When substitutional Nb on one Si site 4.2 Å below the Si-terminated TaSi2(10-12) surface is calculated with rev-vdW-DF2, the height of Nb relative to the top atomic plane of the clean surface is -3.99 angstrom, the distance of Nb from the ideal lattice position is 0.25 angstrom, the Nb–Si NN distance is 2.66 angstrom, the Nb–Ta NN distance is 2.70 angstrom, the net Bader charge of Nb is 0.56 e and the maximum host-atom displacement is 0.27 angstrom.

When the CsCl-type RuSi(110) slab with one Nb-for-Si substitution 2.1 Å below its Ru/Si-terminated surface is calculated with rev-vdW-DF2, the height of Nb relative to the top atomic plane of the clean surface is -2.04 angstrom, the distance of Nb from the ideal lattice position is 0.07 angstrom, the Nb–Ru NN distance is 2.51 angstrom, the Nb–Si NN distance is 2.91 angstrom, the net Bader charge of Nb is 1.32 e and the maximum host-atom displacement is 0.14 angstrom.